NbS (niobium(II) sulfide) [P6̄m2, #187] was studied in RPBE (remark: not checked against measurements), where its electron-phonon coupling constant λ equals 0.620, its transport electron-phonon coupling constant λ_tr (along a) equals 0.694, its transport electron-phonon coupling constant λ_tr (along c) equals 0.661 and its logarithmic average phonon energy ω_log equals 22.0 meV.
intermetallic Pd₂In₃ [P3̄m1, #164] was studied in RPBE (remark: not checked against measurements), where its electron-phonon coupling constant λ equals 0.305, its transport electron-phonon coupling constant λ_tr (along a) equals 0.315, its transport electron-phonon coupling constant λ_tr (along c) equals 0.308 and its logarithmic average phonon energy ω_log equals 9.66 meV.
intermetallic CaPd₅ [P6/mmm, #191] was studied in r2SCAN + spin-orbit coupling (remark: not checked against measurements), where its electron-phonon coupling constant λ equals 0.427, its transport electron-phonon coupling constant λ_tr (along a) equals 0.430, its transport electron-phonon coupling constant λ_tr (along c) equals 0.479 and its logarithmic average phonon energy ω_log equals 10.3 meV.
Within RPBE, SrCu₂Si₂ (strontium copper silicide) [I4/mmm, #139] (remark: not checked against measurements) is found to have an electron-phonon coupling constant λ of 0.289, a transport electron-phonon coupling constant λ_tr (along a) of 0.301, a transport electron-phonon coupling constant λ_tr (along c) of 0.287 and a logarithmic average phonon energy ω_log of 19.6 meV.
Within PBEsol, Heusler Cu₂HfAl (remark: not checked against measurements) is found to have an electron-phonon coupling constant λ of 0.331, a transport electron-phonon coupling constant λ_tr of 0.380 and a logarithmic average phonon energy ω_log of 12.0 meV.
B19 AuCd [Pmma, #51] was studied in PBEsol (remark: not checked against measurements), where its electron-phonon coupling constant λ equals 0.376, its transport electron-phonon coupling constant λ_tr (along a) equals 0.374, its transport electron-phonon coupling constant λ_tr (along b) equals 0.447, its transport electron-phonon coupling constant λ_tr (along c) equals 0.394 and its logarithmic average phonon energy ω_log equals 7.06 meV.
9R Li [R-3m] was studied in PBEsol (remark: not checked against measurements), where its electron-phonon coupling constant λ equals 0.384, its transport electron-phonon coupling constant λ_tr (along a) equals 0.396, its transport electron-phonon coupling constant λ_tr (along c) equals 0.400 and its logarithmic average phonon energy ω_log equals 20.0 meV. Measurements on Li (phase not stated) find an electron–phonon coupling constant of 0.4 (recommended thermodynamic lambda).
Within r2SCAN + spin-orbit coupling, intermetallic MgAg₂Zn [Fm3̄m, #225] (remark: not checked against measurements) is found to have an electron-phonon coupling constant λ of 0.323, a transport electron-phonon coupling constant λ_tr of 0.333 and a logarithmic average phonon energy ω_log of 10.6 meV.